Ba<sub>4</sub>Ir<sub>6</sub>O<sub>19</sub> (space group I23, #197) by DFT-r2SCAN → V<sub>zz</sub> at the Ba nucleus 0.66 ×10²¹ V/m², asymmetry parameter of the electric field gradient at Ba 0.25, size of the Ba NMR quadrupolar coupling C<sub>Q</sub> 3.75 MHz, highest Ba NQR frequency 1.89 MHz, V<sub>zz</sub> at the Ir nucleus -21.5 ×10²¹ V/m², asymmetry parameter of the electric field gradient at Ir 0.41
Ta<sub>3</sub>AlC<sub>2</sub> MAX phase by r2SCAN + SOC (remark: The undoped crystal's own electrons and holes change the coefficient by 10 μV/K or more up to 10²⁰ per cm³ at 300 K, up to 10²¹ at 600 K and up to 10²¹ at 900 K, and the second set's often at heavier doping and lower temperature too. Those values, of which some even have their sign reversed, hang on the overlap, and on giving electrons and holes the same relaxation time. r2SCAN can close a real gap. HSE06 gives these bands no gap) → thermopower S (undoped, c direction, 300 K) 3 μV K⁻¹, thermopower S (undoped, c direction, 600 K) 0 μV K⁻¹, thermopower S (undoped, c direction, 900 K) -7 μV K⁻¹
Y<sub>4</sub>Ga<sub>3</sub>Sn (space group Imm2, #44) by DFT-r2SCAN → net magnetization 0.02 μ_B/atom
rhombohedral GeSb<sub>2</sub>Te<sub>4</sub>(0001)/trigonal SiO<sub>2</sub>(10-10) by r2SCAN+rVV10 with HSE06 band edges → valence band offset (GeSb<sub>2</sub>Te<sub>4</sub> relative to SiO<sub>2</sub>) 4.53 eV, conduction band offset (GeSb<sub>2</sub>Te<sub>4</sub> relative to SiO<sub>2</sub>) -3.21 eV
Mo2Rh2Pt5 (space group C2/m) by DFT-r2SCAN → asymmetry parameter of the electric field gradient at Mo 0.21
SrAuBi<sub>3</sub> (space group Pmn2<sub>1</sub>, #31) by r2SCAN+rVV10 → size of the Au NMR quadrupolar coupling C<sub>Q</sub> 82.4 MHz, highest Au NQR frequency 46.7 MHz
TaCoNi<sub>4</sub> (space group P6/mmm, #191) by DFT-r2SCAN → D<sub>sw</sub> 305 meV Å², exchange stiffness constant 2.2 pJ/m
PbAuCl3 (space group P21/c) by r2SCAN+rVV10 → V<sub>zz</sub> at the Au nucleus -37.0 ×10²¹ V/m², asymmetry parameter of the electric field gradient at Au 0.44, size of the Au NMR quadrupolar coupling C<sub>Q</sub> 489 MHz, highest Au NQR frequency 252 MHz
MnRhPt<sub>2</sub> (space group Cmmm, #65) by r2SCAN + SOC → orbital magnetic moment of manganese with spins along the a axis 0.035 μ_B, orbital magnetic moment of rhodium with spins along the a axis 0.008 μ_B, m<sub>orb</sub>(Mn) for M ∥ b 0.023 μ_B, m<sub>orb</sub>(Rh) for M ∥ b 0.012 μ_B
Sm<sub>2</sub>Ti<sub>2</sub>O<sub>7</sub> (samarium dititanate) (space group Fd-3m, #227) by GW (G0W0 from r2SCAN) (remark: 4f levels left out) → calculated E<sub>g</sub> 4.53 eV; vs lab value: band gap = 3.5 eV
SrLa<sub>2</sub>Au<sub>6</sub> (space group P6/mmm, #191) by DFT-r2SCAN → size of the La NMR quadrupolar coupling C<sub>Q</sub> 5.28 MHz, highest La NQR frequency 1.13 MHz, V<sub>zz</sub> at the Au nucleus 32.6 ×10²¹ V/m², asymmetry parameter of the electric field gradient at Au 0.38, size of the Au NMR quadrupolar coupling C<sub>Q</sub> 431 MHz, highest Au NQR frequency 220 MHz
K<sub>6</sub>Co<sub>3</sub>Cl<sub>14</sub> (space group P1, #1) by DFT-HSE06 → calculated direct band gap 1.73 eV
R-3c LaAlO3(11-20) on Fd-3m Bi2Sn2O7(110) by r2SCAN+rVV10 with HSE06 band edges (remark: this method missed its lab check) → valence band offset (LaAlO<sub>3</sub> relative to Bi<sub>2</sub>Sn<sub>2</sub>O<sub>7</sub>) 0.45 eV, conduction band offset (LaAlO<sub>3</sub> relative to Bi<sub>2</sub>Sn<sub>2</sub>O<sub>7</sub>) 2.37 eV
Mg<sub>3</sub>AgAu (space group Pm-3m, #221), 197Au Mössbauer spectrum by DFT-r2SCAN → quadrupolar splitting for Au -0.78 mm/s, V<sub>zz</sub> at the Au nucleus -7.33 ×10²¹ V/m², asymmetry parameter of the electric field gradient at Au 0.00
Ca4BiSbS (space group I4mm), electrons by HSE06 + SOC → thermopower S with 1e+18 carriers/cm³ at 600 K -507 μV K⁻¹, thermopower S with 1e+19 carriers/cm³ at 600 K -315 μV K⁻¹, thermopower S with 1e+20 carriers/cm³ at 600 K -160 μV K⁻¹, thermopower S with 1e+21 carriers/cm³ at 600 K -74 μV K⁻¹
Sc4IrAg (space group F-43m) by DFT-r2SCAN → electron count per formula unit in the interstitial region 0.18
Hf<sub>2</sub>AuP (space group R-3m, #166), 197Au Mössbauer spectrum by DFT-r2SCAN → quadrupolar splitting for Au -3.83 mm/s, V<sub>zz</sub> at the Au nucleus -36.1 ×10²¹ V/m², asymmetry parameter of the electric field gradient at Au 0.00
Cu<sub>2</sub>HgSnTeS<sub>3</sub> (space group Cm, #8) by DFT-r2SCAN → V<sub>zz</sub> at the Hg nucleus -3.37 ×10²¹ V/m², asymmetry parameter of the electric field gradient at Hg 0.45
Fd-3m YNi2(111) on P6/mmm NbB2(10-11) by r2SCAN+rVV10 (remark: the work of separation and contact potential missed their lab checks) → contact potential difference (CPD) -0.92 eV
tetragonal scheelite lutetium niobate, Nb self-interstitial by r2SCAN with HSE06 band edges (remark: further charges may be stable) → (5+/4+) charge transition level above the VBM 3.14 eV, (5+/4+) charge transition level below the CBM 2.21 eV, (4+/2+) charge transition level above the VBM 3.25 eV, (4+/2+) charge transition level below the CBM 2.10 eV, (2+/1+) charge transition level above the VBM 3.48 eV, (2+/1+) charge transition level below the CBM 1.87 eV
amorphous InGaZnO4, Mo on In's site, mean over sites by DFT-HSE06 (remark: this method failed its lab check; a learned potential made the glass) → effective correlation energy U for charge state +2 0.69 eV, effective correlation energy U for charge state +1 0.70 eV
ZrSnF6 (space group P2/c), Nb on Zr's site by r2SCAN+rVV10 with HSE06 band edges → (1+/0) charge transition level above the VBM 2.74 eV, (1+/0) charge transition level below the CBM 2.29 eV, (0/1-) charge transition level below the CBM 1.04 eV
Ni<sub>9</sub>O<sub>10</sub> (space group P-1, #2) by DFT-r2SCAN → mean-field critical temperature 465 K, Curie–Weiss temperature -396 K, magnon band width 162 meV
BaAuGa (space group P-6m2, #187), 197Au Mössbauer spectrum by DFT-r2SCAN → quadrupolar splitting for Au 4.11 mm/s, V<sub>zz</sub> at the Au nucleus 38.8 ×10²¹ V/m², asymmetry parameter of the electric field gradient at Au 0.04